r2SCAN+U run on Mo3MgO6 (Pc) finished: stabilization energy of the best altermagnetic state over the best non-altermagnetic state = -7.9 meV per magnetic atom